Computed values

[rev-vdW-DF2] reaction HiPr-amd* → iPr-amd* + H* on Al/Cu-terminated η2-CuAl(001) (axes b < c < a), HiPr-amd: N,N'-diisopropylacetamidine, iPr-amd: N,N'-diisopropylacetamidinate (remark: the barrier may be far too high, as the path may not begin at the reactant's lowest pose): N-H distance in the transition state (breaking bond) = 1.51 Å, magnitude of the transition state's imaginary frequency (rigid slab) = 1249 cm-1, net Bader charge on the adsorbate in the transition state = -0.87 e, zero-point correction to the forward barrier = -0.19 eV